According to DFT-r2SCAN, Zr5C3Bi2 (No. 166) has a surface energy of the lowest termination of the easiest face of 0.15 J/m² and a work function of the lowest termination of the easiest face of 4.35 eV.
At the DFT-r2SCAN level, Gd2Co2Al (No. 71) shows a surface energy of the lowest termination of the easiest face of 0.66 J/m².
At the DFT-r2SCAN level, ScReAl (No. 74) shows a surface energy of the lowest termination of the easiest face of 1.25 J/m² and a work function of the lowest termination of the easiest face of 3.78 eV.
According to DFT-r2SCAN, BaIrAs (P213) has a surface energy of the lowest termination of the easiest face of 0.67 J/m².
At the DFT-r2SCAN level, Mg5Ta3N8 (No. 166) shows a surface energy of the lowest termination of the easiest face of 1.20 J/m² and a work function of the lowest termination of the easiest face of 2.84 eV.
According to r2SCAN+rVV10, La2InO2 (No. 139) has a surface energy of the lowest termination of the easiest face of 0.74 J/m².
At the DFT-r2SCAN level, hexagonal zirconium monoxide shows a surface energy of the lowest termination of the easiest face of 1.68 J/m² and a work function of the lowest termination of the easiest face of 3.14 eV.
At the DFT-r2SCAN level, Nb12AlSn3 (Pmmm) shows a surface energy of the lowest termination of the easiest face of 1.65 J/m².
At the DFT-r2SCAN level, Zr2Fe7 (C2/m) shows a surface energy of the lowest termination of the easiest face of 2.17 J/m² and a work function of the lowest termination of the easiest face of 4.58 eV.
According to DFT-r2SCAN, Zr4Ir2N (Fd-3m) has a surface energy of the lowest termination of the easiest face of 1.57 J/m² and a work function of the lowest termination of the easiest face of 2.86 eV.
At the DFT-r2SCAN level, NbMnB3 (No. 63) shows a surface energy of the lowest termination of the easiest face of 2.37 J/m².
At the DFT-r2SCAN level, Ta2V2C3 (No. 166) shows a surface energy of the lowest termination of the easiest face of 1.99 J/m² and a work function of the lowest termination of the easiest face of 3.91 eV.
According to DFT-r2SCAN, SrNi2As2 (No. 139) has a surface energy of the lowest termination of the easiest face of 0.59 J/m².
At the r2SCAN+rVV10 level, Y3Sb2Se (No. 71) shows a surface energy of the lowest termination of the easiest face of 0.73 J/m² and a work function of the lowest termination of the easiest face of 3.20 eV.
At the DFT-r2SCAN level, LaNiSi2 (No. 63) shows a surface energy of the lowest termination of the easiest face of 1.23 J/m².
According to DFT-r2SCAN, Sc2SbS (No. 62) has a surface energy of the lowest termination of the easiest face of 0.86 J/m² and a work function of the lowest termination of the easiest face of 4.22 eV.
At the DFT-r2SCAN level, Ti2ZnN (P63/mmc) shows a surface energy of the lowest termination of the easiest face of 1.53 J/m² and a work function of the lowest termination of the easiest face of 4.48 eV.
At the DFT-r2SCAN level, ScReSi (No. 62) shows a surface energy of the lowest termination of the easiest face of 1.75 J/m².
According to DFT-r2SCAN, CsPdAs (No. 71) has a surface energy of the lowest termination of the easiest face of 0.15 J/m² and a work function of the lowest termination of the easiest face of 1.87 eV.
At the DFT-r2SCAN level, B82-Zr2Al (P63/mmc) shows a surface energy of the lowest termination of the easiest face of 1.79 J/m² and a work function of the lowest termination of the easiest face of 4.14 eV.
According to DFT-r2SCAN, Sc3ZnN (Pm-3m) has a surface energy of the lowest termination of the easiest face of 1.31 J/m² and a work function of the lowest termination of the easiest face of 2.89 eV.
According to DFT-r2SCAN, Sc3Mg4Al (No. 99) has a surface energy of the lowest termination of the easiest face of 1.01 J/m² and a work function of the lowest termination of the easiest face of 3.77 eV.
According to DFT-r2SCAN, Cu3InO6 (Cmmm) has a surface energy of the lowest termination of the easiest face of 0.87 J/m².
At the DFT-r2SCAN level, Mg3Zr5 (No. 25) shows a surface energy of the lowest termination of the easiest face of 1.01 J/m² and a work function of the lowest termination of the easiest face of 3.64 eV.
At the DFT-r2SCAN level, Au2CdBi (No. 123) shows a surface energy of the lowest termination of the easiest face of 0.27 J/m² and a work function of the lowest termination of the easiest face of 3.93 eV.
According to r2SCAN+rVV10, YMnIr (Pnma) has a surface energy of the lowest termination of the easiest face of 1.50 J/m².
According to DFT-r2SCAN, Sc2BiS (Pnma) has a surface energy of the lowest termination of the easiest face of 0.78 J/m² and a work function of the lowest termination of the easiest face of 4.11 eV.
According to r2SCAN+rVV10, La3Sb2S (No. 70) has a surface energy of the lowest termination of the easiest face of 0.67 J/m² and a work function of the lowest termination of the easiest face of 3.16 eV.
According to r2SCAN+rVV10, Ba3Ag4Bi4 (No. 71) has a surface energy of the lowest termination of the easiest face of 0.56 J/m².
At the DFT-r2SCAN level, Ta2Cr3Si (No. 194) shows a surface energy of the lowest termination of the easiest face of 2.84 J/m².
According to DFT-r2SCAN, YSc2Rh (No. 62) has a surface energy of the lowest termination of the easiest face of 1.01 J/m² and a work function of the lowest termination of the easiest face of 2.99 eV.
According to DFT-r2SCAN, NbCuAl (No. 38) has a surface energy of the lowest termination of the easiest face of 1.80 J/m² and a work function of the lowest termination of the easiest face of 4.15 eV.